DFT results

| crystal | case | theory | result |
|---|---|---|---|
| gaseous TeOF2⁻ | doublet, anion of: difluorooxotellurium | ωB97X-D3(BJ) | Te-O distance 1.799 Å; Te-F distance (center to ligand) 2.062 Å; F-Te-F angle 171 degrees; smallest F-Te-O angle 94 degrees; largest F-Te-O angle 95 degrees |
| gaseous Te(OMe)2 | name: dimethoxotellurium | ωB97X-D3(BJ) | Te-O distance (center to ligand) 1.938 Å; O-Te-O angle 97 degrees |
| gaseous TeOBr2⁺ | doublet, cation of: dibromooxotellurium | ωB97X-D3(BJ) | Te-O distance 1.896 Å; Te-Br distance (center to ligand) 2.392 Å; Br-Te-Br angle 100 degrees; Br-Te-O angle 99 degrees |